Task: estimate the HSE06 result for a Lu_Hf-Sn_Hf pair in m-HfO2 (charge 0, spin 1/2, about C1 symmetry, nucleus: O with 1 Sn at 2.01 Å, 1 Hf at 2.10 Å, 1 O at 2.24 Å and 1 Lu at 2.39 Å, 2.24 Å from the atom with the most spin).
Answer: isotropic ¹⁷O hyperfine coupling a -41.5 MHz, axial ¹⁷O hyperfine coupling b (A∥ = a + 2b) -61.3 MHz, quadrupole coupling eQVzz/h of ¹⁷O 6.87 MHz, field-gradient asymmetry η 0.83, net spin on the atom (in its Voronoi cell) 0.378 electrons and net s spin on the atom (in its PAW sphere) 0.008 electrons

Q: What does r²SCAN give for a P_N-Li_i pair in wurtzite GaN (space group P6_3mc, hexagonal) (q = +1)?
A: The Bader charge of Ga (mean over 2 atoms 1.9 Å from the defect's centre) is 1.40 e, the Bader charge of N (mean over 2 atoms 2.4 Å from the defect's centre) is -1.65 e, the Bader charge of Ga (one atom 2.6 Å from the defect's centre) is 1.59 e, the Bader charge of N (mean over 2 atoms 2.7 Å from the defect's centre) is -1.61 e, the Bader charge of Ga (one atom 2.9 Å from the defect's centre) is 1.58 e and the Bader charge of Ga (one atom 3.0 Å from the defect's centre) is 1.45 e.

Task: estimate the r2SCAN+rVV10 result for Mg single adatom on wurtzite-structure ZnO (10-10), no adsorbates (remark: this method missed its lab check on metal adatoms; the adatom is metastable, as it's lower once it enters or rearranges the surface).
Answer: adsorption energy from the free atom (negative if bound) -2.038 eV

Task: estimate the r2SCAN on r2SCAN+rVV10 geometries result for a Si atom (in SiH3; bonded to 3 H, and to O of the surface) of the adsorbed product of the step O-H* + SiH3(NiPr2) → O-SiH3* + HNiPr2 on amorphous Al2O3 with 7.2 OH groups/nm² (at a coverage of 0.90/nm²) (remark: one small patch, and a learned potential made the glass; the surface is metastable, as it has a lower form; the product may have lower forms).
Answer: Bader charge of Si (ground state) 2.79 e, Bader charge of Si (with the core hole, counting its charge) 2.18 e and adsorbate's gain of Bader electrons with the core hole (which overstates the charge transfer) 0.28

Q: What does DD-r2SCAN give for the point defect In_P in cubic InP (space group F-43m, cubic) (overall spin moment 3 μB when the defect charge is +1, 2 μB when it is 0)?
A: The transition level above valence band (+1/0) is 0.69 eV and the transition level below conduction band (+1/0) is 0.78 eV.

Task: estimate the PBEsol on rescaled r2SCAN geometries result for interstitial B (B_i) diffusion in VC (space group Fm-3m, cubic) (remark: not checked against measurements; run without spin, though r2SCAN would give the crystal moments).
Answer: migration barrier for diffusion in three dimensions (without zero-point energy) 2.51 eV and migration barrier for diffusion in three dimensions (with zero-point energy from r2SCAN) 2.51 eV

Q: What does HSE06 on r2SCAN geometries give for an In atom (with a share of the trapped electrons; neighbours O at 2.13, 2.18, 2.21 and 2.23 Å; nearest metal In at 2.81 Å; 3.61 Å from the defect) at an O vacancy holding one H (charge -1; as H on metal; the missing O was bonded to 4 In; nearest metals In at 2.0 Å, In at 2.3 Å, In at 2.3 Å, In at 2.3 Å and In at 3.6 Å) in a-InGaO (In:Ga = 3:1) (remark: such values missed their lab check, which had only other elements; a learned potential made the glass; it may ionize in a larger cell; metals trap two of the electrons, and in HSE06 such forms are almost never as stable as charge +1; the sign means little, as η is near 1)?
A: The quadrupole coupling C_Q of ¹¹⁵In is 115 MHz and the field-gradient asymmetry η is 0.89.

Task: estimate the HSE06 result for O_i near the a-Al2O3/a-InGaZn4O7 interface (d = 0.1 Å into a-Al2O3 from interface 1, configuration 2 O at q = +2 and 2 Al + 3 Zn at q = -2, EF − EV(a-InGaZn4O7) = 0, O2-molecule chemical potential) (remark: one site in one model; the defect moves or rebonds away from this site; not converged with the cell's size; not checked against measurements).
Answer: formation energy (charge -1) 2.77 eV

Q: What does r²SCAN give for a three-N-backbonded Ga dangling bond plus OH near the interface between SiO2 and the polar faces of GaN (d = 0.7 Å into GaN, interface 1: Ga-polar GaN(0001)/SiO2) (remark: one site in one model; one charge is only metastable; a lower structure may be missing; the passivant also bonds to other atoms; its depth differs with its charge; the same calculation in HSE06 missed its lab check)?
A: The transition level above valence band of GaN (+1/0) is -0.77 eV.

Task: estimate the B3LYP-D4/C-PCM result for the second transition state in the aqueous cleavage of the Si-O bond of Si(CH2SiH3)(OH)2-OSiH3 (a cluster model of a low-k film or a silane's monolayer) by water (helped by H3PO4) (3 further explicit waters, etchant at 1 mol/L, associative path; at this point: Si-O breaks and H transfer).
Answer: Si-O distance (bond to the leaving group) 1.977 Å and magnitude of the imaginary frequency 641 cm-1

Task: estimate the r²SCAN result for interstitial Ga near the interface of amorphous HfO2 on amorphous InGaZn4O7 (1.0 Å into the amorphous InGaZn4O7 from interface 2, bonded to 5 O at charge +3) (remark: one site in one model; shallow levels aren't counted; includes a wider rearrangement of the stack; the defect moves or rebonds away from this site).
Answer: stable charge across the gap of amorphous InGaZn4O7 3 e

Task: estimate the ωB97M-V/SMD//B3LYP-D4 result for the aqueous oxidation of the Ge-Ge bond of Ge(SiH3)2(OH)-GeH3 (a cluster model of SiGe) by peracetic acid (3 further explicit waters, etchant at 1 mol/L, one-step oxidation) (remark: this method missed its lab check).
Answer: electronic energy of the transition state relative to the separated reactants (2 Ge-O bonds form, Ge-Ge breaks, O-O breaks and H transfer) 63.6 kJ/mol

Q: What does HSE06 on r2SCAN geometries give for a Ga atom (bonded to 4 O; 3.33 Å from the defect) at an O vacancy holding one H (charge -1; as H on metal; the missing O was bonded to 2 Ga and 1 Zn; nearest metals Ga at 1.5 Å, Ga at 1.7 Å, Zn at 2.3 Å, Ga at 3.2 Å and Ga at 3.3 Å) in amorphous In-Ga-Zn-O (In:Ga:Zn = 1:3:2) (remark: such values missed their lab check; a learned potential made the glass; metals trap two of the electrons, and in HSE06 such forms are almost never as stable as charge +1)?
A: The quadrupole coupling C_Q of ⁷¹Ga is -8.0 MHz.

Task: estimate the r2SCAN on r2SCAN+rVV10 geometries result for a Cl atom (in AlCl2; bonded to Al, and to Zr of the surface; accepting an H bond from O) of the adsorbed product of the step O-H* + AlCl3 → O-AlCl2* + HCl on OH-terminated m-ZrO2(001) (7.5 bridging OH nm⁻²) (at a coverage of 0.93/nm²) (remark: the product may have lower forms).
Answer: Bader charge of Cl (ground state) -0.78 e, Bader charge of Cl (with the core hole, counting its charge) -0.01 e and adsorbate's gain of Bader electrons with the core hole (which overstates the charge transfer) 0.20

Q: What does r²SCAN give for vacancy-mediated Os diffusion in TaN (space group P-6m2, hexagonal) (substitutional on the Ta site, paired with V_Ta) (remark: this method missed its lab check)?
A: The activation energy of diffusion at a fixed vacancy concentration is 2.36 eV.

Q: What does rev-vdW-DF2 give for the cyclo-CCHCHCHCH adsorption structure on Rh(100)?
A: The shortest bond from adsorbate C to surface Rh is 1.94 Å, the longest C-C bond length within the adsorbate is 1.47 Å and the longest C-H bond length within the adsorbate is 1.10 Å.

Task: estimate the LDA result for BaTiO3 (perovskite, 8 f.u. cell, 1 Nd in place of Ba, 1 Al in place of Ti) (single-domain crystal at 0 K modeled by one zero-stress SQS, strain held fixed, space group R3m, pseudocubic lattice constants a ≤ b ≤ c) (remark: the same calculation in r2SCAN+rVV10 missed its lab check; the cell is polar, so this may be a frozen ferroelectric's response).
Answer: lowest principal static permittivity 88.0, middle principal static permittivity 183 and highest principal static permittivity 183

Q: What does r²SCAN give for Na-segregated Mo(001)/TiN(001) coincidence interface (one solute atom per 0.79 nm², with TiN strained -0.7% and -0.7% to fit a 8:9 surface-cell match at 45° rotation) (remark: not checked against measurements; an idealized interface, with no sites tried inside the TiN)?
A: The segregation energy from a substitutional site in bulk Mo (negative if bound) (most stable site) is -1.82 eV.

Q: What does ωB97M-V/SMD//B3LYP-D4 give for the aqueous cleavage of the Ti-O bond of TiF3-OTi(OH)3 (a cluster model of TiO2) by water (3 further explicit waters, in pure water, hydrolysis) (remark: this method missed its lab check; includes the metal's uptake of water; the metal may hold too few waters; forms with a further bridge, which can be much lower, were left out)?
A: The Gibbs energy of the reactant complex relative to the separated reactants (25 °C) is -53.2 kJ/mol, the Gibbs energy of the transition state relative to the separated reactants (Ti-O breaks, 25 °C) is -4.7 kJ/mol and the Gibbs energy of the product complex relative to the separated reactants (25 °C) is -18.8 kJ/mol.

Q: What does r²SCAN give for the O atom (of those within 4 Å) whose 1s level changes most at an O vacancy (charge 0) in a-GaZnO (Ga:Zn = 1:1) (remark: such values missed their lab check; a learned potential made the glass; some sites include a lasting rearrangement of the glass)?
A: The size of the quadrupole coupling C_Q of ¹⁷O (mean over the 4 sites where it's bonded to 3 Ga) is 5.54 MHz, the size of the quadrupole coupling C_Q of ¹⁷O (mean over the 6 sites where it's bonded to 1 Ga and 2 Zn) is 5.02 MHz and the size of the quadrupole coupling C_Q of ¹⁷O (mean over the 5 sites where it's bonded to 1 Ga and 3 Zn) is 2.91 MHz.

Task: estimate the HSE06 result for O vacancy with added N near the amorphous La2O3/amorphous HfO2 interface (z = 0.5 Å into amorphous HfO2, with z = 0 at interface 1) (remark: one site in one model).
Answer: net spin moment (charge state +5) 0.00 μB, length of the N atom's shortest bond, to O (charge state +5) 1.365 Å and intrinsic atomic orbital (IAO) charge of the N atom (charge state +5) 0.32 e

Q: What does LAK on r2SCAN geometries give for ZnO (hexagonal, P63mc) with 6.25% Mo occupancy on the Zn site (2.6×10²¹ cm⁻³) (periodic neutral doping, host r2SCAN lattice, single mirror plane at the site, without spin-orbit coupling) (remark: not checked against measurements; another form is close in energy, and other methods may prefer it; one dopant per cell can't show mixed charge states)?
A: The number of free electrons per dopant is 1.

Q: What does r²SCAN give for an In atom (neighbours O at 2.13, 2.14, 2.14 and 2.15 Å; H at 1.85 Å; nearest metal In at 3.28 Å; 1.85 Å from the defect) at interstitial H (charge -1; as H on metal; nearest metals In at 1.8 Å, In at 2.1 Å, Zn at 3.0 Å, In at 3.1 Å and In at 3.4 Å) in amorphous In-Ga-Zn-O (In:Ga:Zn = 4:1:1) (remark: such values missed their lab check, which had only other elements; a learned potential made the glass; usually not the lowest form at this charge)?
A: The quadrupole coupling C_Q of ¹¹⁵In is 208 MHz and the field-gradient asymmetry η is 0.48.

Q: What does HISS give for Au on Sn's site in rutile SnO2 (space group P42/mnm) (net spin 1 μB at charge 0 and 2 μB at charge -1) (remark: the spin is unsure; this method missed its lab check)?
A: The transition level above valence band (0/-1) is 2.97 eV and the transition level below conduction band (0/-1) is 1.08 eV.